First-principles data

With HSE06 on r²SCAN geometries, we obtain for an O atom (bonded to 1 In, 1 Ga and 1 Zn; 3.05 Å from the defect) at an O vacancy holding one H (charge +1; as H on metal; the missing O was bonded to 2 Ga and 1 Zn; nearest metals Ga at 1.8 Å, Zn at 2.0 Å, Ga at 2.8 Å, In at 2.9 Å and In at 3.4 Å) in amorphous-phase InGaZnO$_{4}$ (remark: such values missed their lab check; a learned potential made the glass; includes a lasting rearrangement of the glass) a quadrupole coupling C_Q of ¹⁷O of 5.37 MHz.